DFT results

- Rb₂Pb₂BiSb [P3m1]: r²SCAN+rVV10 average partial charge on rubidium by Bader partitioning 0.72 e, average partial charge on lead by Bader partitioning -0.05 e, average partial charge on bismuth by Bader partitioning -0.63 e, average partial charge on antimony by Bader partitioning -0.72 e
- ZrNi4Zn [F-43m]: r²SCAN average partial charge on zirconium by Bader partitioning 1.64 e, average partial charge on nickel by Bader partitioning -0.45 e, average partial charge on zinc by Bader partitioning 0.14 e
- KRaGdWO₆ [F-43m]: r²SCAN average partial charge on potassium by Bader partitioning 0.85 e, average partial charge on radium by Bader partitioning 1.64 e, average partial charge on gadolinium by Bader partitioning 2.16 e, average partial charge on tungsten by Bader partitioning 3.15 e, average partial charge on oxygen by Bader partitioning -1.30 e
- Hf₂Zr₃Zn [P4/mmm]: r²SCAN average partial charge on hafnium by Bader partitioning -0.12 e, average partial charge on zirconium by Bader partitioning 0.55 e, average partial charge on zinc by Bader partitioning -1.14 e
- BaSrCu2Sn4 [Amm2]: r²SCAN average partial charge on barium by Bader partitioning 1.23 e, average partial charge on strontium by Bader partitioning 1.40 e, average partial charge on copper by Bader partitioning -0.40 e, average partial charge on tin by Bader partitioning -0.46 e
- RbBiF6 [R-3]: r²SCAN average partial charge on rubidium by Bader partitioning 0.94 e, average partial charge on bismuth by Bader partitioning 3.01 e, average partial charge on fluorine by Bader partitioning -0.66 e
- K₅(AsO₄)F₂ [Amm2]: r²SCAN average partial charge on potassium by Bader partitioning 0.86 e, average partial charge on arsenic by Bader partitioning 2.75 e, average partial charge on oxygen by Bader partitioning -1.33 e, average partial charge on fluorine by Bader partitioning -0.87 e
- Ca₃Ag₈Zn₃ [Immm]: r²SCAN average partial charge on calcium by Bader partitioning 1.43 e, average partial charge on silver by Bader partitioning -0.54 e, average partial charge on zinc by Bader partitioning 0.01 e
- NiIrVS4 [Imma]: r²SCAN average partial charge on nickel by Bader partitioning 0.65 e, average partial charge on iridium by Bader partitioning 0.61 e, average partial charge on vanadium by Bader partitioning 1.52 e, average partial charge on sulfur by Bader partitioning -0.70 e
- Pr₃NbO₄Cl₆ [P6₃/m]: r²SCAN average partial charge on praseodymium by Bader partitioning 2.23 e, average partial charge on niobium by Bader partitioning 2.84 e, average partial charge on oxygen by Bader partitioning -1.26 e, average partial charge on chlorine by Bader partitioning -0.75 e
- La₄RuCu₃ [P4/mmm]: r²SCAN average partial charge on lanthanum by Bader partitioning 1.21 e, average partial charge on ruthenium by Bader partitioning -1.46 e, average partial charge on copper by Bader partitioning -1.12 e
- C₈H₆ClFO₃ [P2₁]: r²SCAN+rVV10 average partial charge on carbon by Bader partitioning 0.36 e, average partial charge on hydrogen by Bader partitioning 0.28 e, average partial charge on oxygen by Bader partitioning -1.22 e, average partial charge on chlorine by Bader partitioning -0.22 e, average partial charge on fluorine by Bader partitioning -0.69 e
- LiAc6Si2S14 [P3]: r²SCAN+rVV10 average partial charge on lithium by Bader partitioning 0.90 e, average partial charge on actinium by Bader partitioning 2.10 e, average partial charge on silicon by Bader partitioning 2.71 e, average partial charge on sulfur by Bader partitioning -1.35 e
- Rb₂LiMnCl₅ [Cmc2₁]: r²SCAN+U+rVV10 average partial charge on rubidium by Bader partitioning 0.86 e, average partial charge on lithium by Bader partitioning 0.91 e, average partial charge on manganese by Bader partitioning 1.42 e, average partial charge on chlorine by Bader partitioning -0.81 e
- Ni₆RuGa [Fmmm]: r²SCAN average partial charge on nickel by Bader partitioning -0.04 e, average partial charge on ruthenium by Bader partitioning -0.22 e, average partial charge on gallium by Bader partitioning 0.45 e
- W2Ru6B [Fm-3m]: r²SCAN average partial charge on tungsten by Bader partitioning 0.95 e, average partial charge on ruthenium by Bader partitioning -0.32 e, average partial charge on boron by Bader partitioning 0.00 e
- BiTaO4 [P-1]: r²SCAN average partial charge on bismuth by Bader partitioning 2.03 e, average partial charge on tantalum by Bader partitioning 3.03 e, average partial charge on oxygen by Bader partitioning -1.27 e
- MgWPd6 [P4/mmm]: r²SCAN average partial charge on magnesium by Bader partitioning 1.60 e, average partial charge on tungsten by Bader partitioning 1.17 e, average partial charge on palladium by Bader partitioning -0.46 e
- In₅Sn₂Bi₄ [P2/m]: r²SCAN+rVV10 average partial charge on indium by Bader partitioning 0.16 e, average partial charge on tin by Bader partitioning -0.04 e, average partial charge on bismuth by Bader partitioning -0.17 e
- CoPt₃ [R-3m]: r²SCAN average partial charge on cobalt by Bader partitioning 0.56 e, average partial charge on platinum by Bader partitioning -0.19 e
- La₃UO₇ [Cmcm]: r²SCAN+U average partial charge on lanthanum by Bader partitioning 2.16 e, average partial charge on uranium by Bader partitioning 2.78 e, average partial charge on oxygen by Bader partitioning -1.32 e
- Y₄W₂Si₃C₃ [C2/c]: r²SCAN average partial charge on yttrium by Bader partitioning 1.66 e, average partial charge on tungsten by Bader partitioning 1.01 e, average partial charge on silicon by Bader partitioning -1.02 e, average partial charge on carbon by Bader partitioning -1.86 e
- HfZrB₄ [Pmmm]: r²SCAN average partial charge on hafnium by Bader partitioning 1.68 e, average partial charge on zirconium by Bader partitioning 1.64 e, average partial charge on boron by Bader partitioning -0.83 e
- LiPdF₆ [R-3]: r²SCAN average partial charge on lithium by Bader partitioning 0.93 e, average partial charge on palladium by Bader partitioning 2.09 e, average partial charge on fluorine by Bader partitioning -0.50 e